Simulation summary

When a dilute Cd impurity in Ta5Si3N in P6_3/mcm, hexagonal is calculated with DFT (r2SCAN), the E_sol(Cd_Ta) is 2.26 eV, the heat of solution of cadmium on the tantalum sublattice at the solubility limit is 2.26 eV and the volume change per Cd atom substituting for Ta is 3.2 Å3.